Simulation summary

Nb4InB2P(11-20) surface [#187], 6.5 Å film by PET-OMAD-S (machine-learned potential) => γ_surf 2.66 J m-2
Ba2Sr3Ca4(001) surface [#12], 8.6 Å film by HSE06 hybrid DFT (remark: doubtful: it includes the strain energy of another functional's geometry) => γ_surf 0.39 J m-2
Pd3AgCu2(10-10) surface [#164], 7.1 Å film by PET-OMAD-S (machine-learned potential) => γ_surf 1.68 J m-2
PdAgF4(100) surface [#12], 7.1 Å film by HSE06 hybrid DFT (remark: doubtful: it includes the strain energy of another functional's geometry) => γ_surf 0.04 J m-2
AgCuAl2Te4 [I-42m], (100) surface, 15.2 Å film by r2SCAN meta-GGA => γ_surf 0.78 J m-2
LaRhGa [P4/nmm], (100) surface, 4.3 Å film by HSE12s (remark: doubtful: it includes the strain energy of another functional's geometry) => γ_surf 1.07 J m-2
BiIn2GaS6(010) surface [#11], 7.6 Å film by r2SCAN meta-GGA => γ_surf 0.35 J m-2
PtTe(101) surface [#131], 13.6 Å film by HSE06 hybrid DFT (remark: doubtful: it includes the strain energy of another functional's geometry) => γ_surf 0.59 J m-2
Ni4ZnAl(100) surface [#12], 7.6 Å film by HISS (remark: doubtful: it includes the strain energy of another functional's geometry) => γ_surf 2.13 J m-2
NaLi4NBr2(11-20) surface [#166], 7.6 Å film by r²SCAN+D3(BJ)-ATM => γ_surf 0.44 J m-2
Y3GeTe2 [P-3m1], (10-10) surface, 11.0 Å film by PET-OMAD-S (machine-learned potential) => γ_surf 1.09 J m-2
ordered W1.5Mo0.5Cr(101) surface [#123], 8.7 Å film by HSE06 hybrid DFT (remark: doubtful: it includes the strain energy of another functional's geometry) => γ_surf 4.02 J m-2
MoNiSi(010) surface [#62], 9.0 Å film by r2SCAN meta-GGA => γ_surf 2.79 J m-2
Ti3Co2(110) surface [#123], 4.2 Å film by r2SCAN meta-GGA (remark: doubtful) => γ_surf 2.07 J m-2
CaMg5Cu2 [Immm], (010) surface, 8.2 Å film by DFT (PBEsol) => γ_surf 0.81 J m-2
AlB3N4(11-20) surface [#160], 5.4 Å film by HSE06 hybrid DFT => γ_surf 0.41 J m-2
VNiGe [Pnma], (001) surface, 14.0 Å film by LDA (VWN) (remark: doubtful: it includes the strain energy of another functional's geometry) => γ_surf 2.45 J m-2
LiRaFeF6(11-20) surface [#149], 10.6 Å film by DFT (PBEsol) => γ_surf 0.44 J m-2
BaIrNiSi2 [I-4m2], (100) surface, 6.0 Å film by HSE06 hybrid DFT (remark: doubtful: it includes the strain energy of another functional's geometry) => γ_surf 1.17 J m-2
FeAl5(001) surface [#51], 13.9 Å film by MACE-MPA-0 (machine-learned potential) => γ_surf 1.11 J m-2
geikielite (MgTiO3) [#148], (10-11) facet, 4.2 Å film by DFT (PBEsol) => γ_surf 1.18 J m-2
Nb4Ru5Ni [C2/m], (110) surface, 8.0 Å film by SG4 (remark: doubtful: it includes the strain energy of another functional's geometry) => γ_surf 3.01 J m-2
RbHgBiBr6(11-20) surface [#149], 3.7 Å film by mBEEF (remark: doubtful: it includes the strain energy of another functional's geometry) => γ_surf 0.11 J m-2
NbSn2(101) surface [#140], 10.8 Å film by PET-OMat-S (machine-learned potential) => γ_surf 1.02 J m-2
Ru4Ir(10-11) surface [#166], 4.6 Å film by r²SCAN+SOC (remark: doubtful: it includes the strain energy of another functional's geometry) => γ_surf 2.98 J m-2
FrZnAs(11-20) surface [#187], 8.5 Å film by r2SCAN meta-GGA => γ_surf 0.29 J m-2
Hf2Ta2C3 [C2/m], (001) surface, 10.6 Å film by r²SCAN+SOC => γ_surf 2.53 J m-2
InAl3P3Sb [R3m], (11-20) surface, 6.1 Å film by DFT (PBEsol) => γ_surf 0.77 J m-2
IrPTe [Pmn21], (100) surface, 9.6 Å film by r²SCAN+rVV10 (remark: doubtful: it includes the strain energy of another functional's geometry) => γ_surf 1.62 J m-2
Ti4SnTe8(001) surface [#216], 16.9 Å film by DFT (PBEsol) => γ_surf 0.28 J m-2
Sc2BiO(001) surface [#129], 8.3 Å film by HSEsol (remark: doubtful: it includes the strain energy of another functional's geometry) => γ_surf 0.63 J m-2
PuIn [P4/mmm], (110) surface, 11.0 Å film by DFT-LDA (remark: doubtful: it includes the strain energy of another functional's geometry) => γ_surf 1.19 J m-2